compound; space group; case; functional; remark; formation energy E_f [eV]
Ca2Pd4Ga3Sb; #115; neutral Vac_{Ca}, 30-atom supercell, elemental reference states; GGA-PBEsol; -; 3.27
NbRuCoNi; Pmmm; neutral Co vacancy, 32-atom cell, from the pure elements; GGA-PBEsol; -; 1.97
TiMo3; Cmmm; neutral Mo vacancy (next to 6 Mo and 2 Ti), 36-atom cell, Mo-rich; r2SCAN+rVV10; -; 3.66
GeSiO4; #17; neutral Vac_{O} (next to 1 Ge and 1 Si), 24-atom supercell, elemental reference states; DFT-LDA; doubtful: it includes the strain energy of another functional's geometry; 4.24
W2MoSe2Te4; #187; neutral W_{Te} (site 2 of 2), 36-atom supercell, elemental reference states; r2SCAN+rVV10; -; 4.73
GaAlB2P4; Pm; neutral P vacancy (site 2 of 4), 64-atom cell, from the pure elements; GGA-PBEsol; -; 3.61
La2Ag3CuSn4; #115; neutral Cu_{Ag} (5-fold site), 30-atom supercell, elemental reference states; r²SCAN; -; -0.17
Ru2Cl5I; #38; neutral Vac_{Ru}, 32-atom supercell, elemental reference states; r2SCAN+D3(BJ); -; 2.18
TaNbRu6; #139; neutral Vac_{Nb}, 32-atom supercell, elemental reference states; HSE; doubtful: it includes the strain energy of another functional's geometry; 5.05
bismuth selenide; #2; neutral Vac_{Bi} (site 2 of 2), 30-atom supercell, Bi-rich conditions; HSE; doubtful: it includes the strain energy of another functional's geometry; 4.48
Au5Ag2Cu; #12; neutral Vac_{Au} (next to 8 Au and 4 Cu), 32-atom supercell, elemental reference states; r2SCAN+SOC; doubtful: it includes the strain energy of another functional's geometry; 0.61
La4Ag2O; #139; neutral H_{i}, 35-atom supercell, elemental reference states; HSE; doubtful: it includes the strain energy of another functional's geometry; -0.54